bond-order (force field) gives Zn3CdTe4 [P-43m] an enthalpy of mixing ΔH_mix from the F-43m end members CdTe and ZnTe of 3.573 meV per atom.